DFT results

LAK ΔSCF on r2SCAN geometries gives an O atom (neighbours Ga at 1.87 Å (which has 4 O), Zn at 2.01 Å (4 O), Zn at 2.08 Å (4 O), In at 2.30 Å (6 O)) in a-InGaZnO₄ (cooling rate 270 K/ps) (defect-free, quenched sample 5) (remark: not checked against measurements; a learned potential made the glass) a core-level O 1s binding-energy shift (relative to its element's mean in the defect-free film) of 0.58 eV.
r2SCAN ΔSCF on r2SCAN+rVV10 geometries predicts that an O atom (in a molecule with no bond to the surface; bonded to C; one of 6 alike) of intact adsorbed Mo(CO)6 on a-SiO₂ with OH coverage of 4.1 nm⁻² (coverage 0.69 per nm²) (remark: not checked against measurements; one small patch, and a learned potential made the glass; the surface is metastable, as it has a lower form) has a core-level O 1s binding-energy shift (relative to O bonded to C in gaseous hexacarbonylmolybdenum) of -0.59 eV, an initial-state part of the O 1s shift (relative to O bonded to C in gaseous hexacarbonylmolybdenum) of 0.03 eV and a final-state (screening) part of the O 1s shift (relative to O bonded to C in gaseous hexacarbonylmolybdenum) of -0.62 eV.
r2SCAN ΔSCF gives interstitial O in beta-Ga₂O₃ [C2/m] (charge -2, atom: O with 4 Ga at 2.03 to 2.10 Å and 3 O at 2.38 to 2.41 Å, part of the defect) (remark: such values missed their lab check) a core-level O 1s binding-energy shift (relative to the mean over O's sites in the perfect crystal) of -2.35 eV, an initial-state part of the O 1s shift (relative to the mean over O's sites in the perfect crystal) of -2.08 eV and a final-state (screening) part of the O 1s shift (relative to the mean over O's sites in the perfect crystal) of -0.27 eV.
LAK ΔSCF on r2SCAN geometries gives an O atom (bonded to 3 Ti at 1.99 to 2.13 Å and 1 Zr at 2.03 Å; 1.1 Å outside the electrode's outer plane that the polarization points towards) in a stack of orthorhombic Hf0.5Zr0.5O2 between TiN(111) electrodes (remark: atoms' shifts narrowly missed their lab check; one small model of the interface; the stack's own moments are left out; the shift's zero is unsure by a few tenths of an eV) a core-level O 1s binding-energy shift (relative to the mean line 3 to 5.5 Å from the metal in the orthorhombic Hf0.5Zr0.5O2) of -0.50 eV.
r2SCAN ΔSCF on r2SCAN+rVV10 geometries predicts that an O atom (bonded to C, and to Zr of the surface) of intact adsorbed HCOOH on ZrO₂(1̄11) (monoclinic, clean surface) (coverage 0.75 per nm²) (remark: not checked against measurements; at best metastable, as a reacted form is lower) has a core-level O 1s binding-energy shift (relative to O bonded to C in gaseous HCOOH) of -2.45 eV, an initial-state part of the O 1s shift (relative to O bonded to C in gaseous HCOOH) of -0.18 eV and a final-state (screening) part of the O 1s shift (relative to O bonded to C in gaseous HCOOH) of -2.27 eV.
RPBE ΔSCF on r2SCAN+rVV10 geometries gives an O atom (bonded to C, and to Ru of the surface) of intact adsorbed MeCHO on Ru(0001), with a quarter layer of O in hcp hollows (2×2) (coverage 0.99 per nm²) (remark: not checked against measurements) a core-level O 1s binding-energy shift (relative to O bonded to C in gaseous MeCHO, after adding the adsorbate-free surface's work function) of -1.43 eV.